β-zinc molybdate, W substitutional on Zn (W$_{\mathrm{Zn}}$), sublattice concentration 1/4 / r²SCAN+D3(BJ) / calculated widest DOS gap near the Fermi level E$_F$ 0.845 eV / calculated energy separation between the highest filled and lowest empty states 0.368 eV; vs experiment: undoped ZnMoO4 (wolframite, P2/c): band gap 3.22 eV
ordered ZnS$_{0.4}$Se$_{0.2}$Te$_{0.4}$ (#160), neutral S vacancy (V$_{\mathrm{S}}$) (site 2 of 2), calculated in a cell of 40 atoms / GW (G0W0 from r²SCAN) / calculated widest DOS gap near the Fermi level E$_F$ 1.136 eV / calculated energy separation between the highest filled and lowest empty states 1.136 eV
KB3S5 (P1), Te substituting for S (site 2 of 5), 1 in 20 / HSE06 hybrid DFT / calculated widest DOS gap near the Fermi level E$_F$ 2.963 eV / calculated energy separation between the highest filled and lowest empty states 2.963 eV
LaYTiO$_5$ (#1), neutral Ti vacancy (V$_{\mathrm{Ti}}$), calculated in a cell of 32 atoms / RS-DDH / calculated widest DOS gap near the Fermi level E$_F$ 2.570 eV / calculated energy separation between the highest filled and lowest empty states 2.570 eV / net μ$_{spin}$ per cell 4 μ_B / maximum local spin moment 1.171 μ_B
CuAlSTe (#9) / TASK / calculated widest DOS gap near the Fermi level E$_F$ 2.358 eV / calculated energy separation between the highest filled and lowest empty states 2.358 eV
Sr$_2$HgGe (#225) / B1WC / calculated widest DOS gap near the Fermi level E$_F$ 0.358 eV / calculated energy separation between the highest filled and lowest empty states 0.358 eV
ordered Sr$_{0.5}$Ca$_{0.5}$Ga$_2$O$_4$ (#44) / r2SCAN meta-GGA / calculated widest DOS gap near the Fermi level E$_F$ 3.668 eV / calculated energy separation between the highest filled and lowest empty states 3.668 eV
Ga$_3$P$_2$As (#12) / RS-DDH / calculated widest DOS gap near the Fermi level E$_F$ 0.976 eV / calculated energy separation between the highest filled and lowest empty states 0.976 eV